Calculated properties

Cd2Zn5S6Se (R3m), neutral S vacancy (site 1 of 6), 42-atom cell, from the pure elements
functional: PET-OMat-S (machine-learned potential)
ΔE_f: 3.64 eV

Ca2CdAsSb (Cmc21)
functional: WC
electron effective mass: 0.11 m_e